First-principles data

Q: What does ωB97M-V//ωB97X-D3(BJ) give for gaseous PdH(acac) (name: (acetylacetonato)hydridopalladium) (remark: not checked against measurements)?
A: The vertical ionisation energy (VIE) is 8.46 eV, the ionization energy (adiabatic, cation rearranged) is 6.46 eV, the vertical electron affinity is 1.12 eV, the AEA is 1.71 eV and the VDE of the anion is 2.25 eV.

Q: What does r²SCAN give for an In atom (bonded to 5 O; to 6 O without the defect; 2.34 Å from the defect) at an O vacancy (charge +2; the missing O was bonded to 3 In and 1 Ga; nearest metals Ga at 2.1 Å, In at 2.3 Å, In at 2.4 Å, In at 2.8 Å and Zn at 2.9 Å) in amorphous 3:2:1 indium-gallium-zinc oxide (remark: such values missed their lab check, which had only other elements; a learned potential made the glass; includes a lasting rearrangement of the glass)?
A: The ¹¹⁵In nuclear quadrupole coupling constant (C_Q) is 256 MHz and the asymmetry parameter of the nuclear quadrupole interaction is 0.34.

Q: What does DD-RSH-CAM give for Er$_{Ta}$ in B-tantalum(V) oxide?
A: The nearest-neighbour Er–O distance, charge state 0 is 2.08 angstrom, the off-centre displacement of the Er atom at charge 0 is 0.34 angstrom, the nearest-neighbour Er–O distance, charge state -1 is 2.11 angstrom, the off-centre displacement of the Er atom at charge -1 is 0.18 angstrom, the nearest-neighbour Er–O distance, charge state -2 is 2.09 angstrom and the off-centre displacement of the Er atom at charge -2 is 0.10 angstrom.

Q: What does ωB97X-D3(BJ) give for gaseous GeH2I (name: iodogermyl radical)?
A: The zero-point energy correction is 0.406 eV.

Task: estimate the r2SCAN+rVV10 result for polar orthorhombic (Pca21) ZrO2 with Ge on 6.25% of the cation sites ((001) film at -3% biaxial strain, one quasi-random Zr30Ge2O64 cell, single domain, axis 1 the long one and 3 along the polarization as counted from fluorite) (remark: not checked against measurements).
Answer: clamped-film piezoelectric coefficient d$_{33}$,f along the film normal -2.20 pm/V

Task: estimate the r²SCAN result for Σ3 (112)[1$\bar{1}$0] symmetric tilt grain boundary of CsCl-structured RuAl with substitutional Zn on Al sites (solute coverage 4.59 atoms/nm²).
Answer: smallest distance between an zinc atom and any ruthenium atom 2.58 angstrom, smallest distance between an zinc atom and any aluminum atom 2.63 angstrom, net Bader charge of the Zn solute atom 0.17 e and dilation normal to the GB plane relative to the clean GB -0.02 angstrom

Q: What does r2SCAN molecular dynamics give for one impact of a neutral 5 eV Cl atom on rearranged form of amorphous SiO2 with F (incident along the normal, aimed at a point 0.1 Å from the highest Si atom, on a line that passes 0.89 Å from F 0.8 Å above the top and 0.10 Å from Si 0.4 Å below the top, slab at 0 K, depths below the host's highest atom, negative above it) (remark: one trajectory, not a mean; a learned potential made the glass)?
A: The kinetic energy (KE) of the substrate atoms at a simulation time of 1.3 fs is 0.00 eV, the kinetic energy (KE) of the substrate atoms at a simulation time of 13.3 fs is 0.01 eV, the kinetic energy (KE) of the substrate atoms at a simulation time of 25.4 fs is 0.03 eV, the kinetic energy (KE) of the substrate atoms at a simulation time of 35.2 fs is 0.70 eV, the kinetic energy (KE) of the substrate atoms at a simulation time of 42.4 fs is 2.00 eV and the kinetic energy (KE) of the substrate atoms at a simulation time of 70.4 fs is 2.18 eV.

Task: estimate the HSE06 ΔSCF on r2SCAN+rVV10 geometries result for a C atom (in CH3Cl2Si; bonded to 3 H and Si) of reacted SiMeCl3 (split into CH3Cl2Si (on O) and Cl (with no bond to the surface)) on a-Al$_{2}$O$_{3}$ functionalized with OH at 7.2 groups/nm² (surface coverage 0.90 nm⁻²) (remark: not checked against measurements; one small patch, and a learned potential made the glass; the surface is metastable, as it has a lower form; other products may be lower).
Answer: core-level C 1s binding-energy shift (relative to C bonded to 3 H and Si in gaseous SiMeCl3) -1.30 eV

Q: What does HSE give for O$_{S}$ in CdI2-type hafnium disulphide?
A: The nearest-neighbour O–Hf distance, charge state 0 is 2.10 angstrom and the off-centre displacement of the O atom at charge 0 is 0.74 angstrom.

Q: What does r2SCAN ΔSCF give for an In atom (with a share of the trapped electrons; neighbours O at 2.14, 2.14, 2.31 and 2.58 Å; H at 2.31 Å; nearest metal Zn at 2.60 Å; 2.27 Å from the defect) at an O vacancy holding one H (charge -1; as H on metal; the missing O was bonded to 1 In and 2 Ga; nearest metals Ga at 1.6 Å, In at 2.3 Å, Ga at 2.6 Å, Zn at 3.5 Å and Ga at 3.5 Å) in amorphous InGaZnO4 of low density (5.53 g/cm³) (remark: not checked against measurements; a learned potential made the glass; metals trap two of the electrons, and in HSE06 such forms are almost never as stable as charge +1; includes a lasting rearrangement of the glass; without the cell's charged background, about 0.2 eV higher per unit of positive charge)?
A: The In 3d core-level binding energy shift relative to the In average in the defect-free film is -0.43 eV.

Task: estimate the PBE0-D3(BJ) result for the gas-phase reaction Ta(CH3O)5 → TaH(CH3O)4 + HCHO (remark: not checked against measurements).
Answer: 298 K enthalpy of reaction 219.2 kJ/mol and entropy of reaction at 298 K and 1 bar 156 J/(mol K)

Q: What does r2SCAN+rVV10 give for free-standing wz-GaN(10$\bar{1}$0) (bulk space group P6_3mc, thickness of 3 cation layers) (clean slab) (remark: not checked against measurements; the k-mesh can miss a band edge)?
A: The ionisation energy (mean of both faces) is 5.89 eV, the E$_{ea}$ averaged over the two sides is 3.98 eV and the calculated VBM–CBM gap (counting any surface states) is 1.92 eV.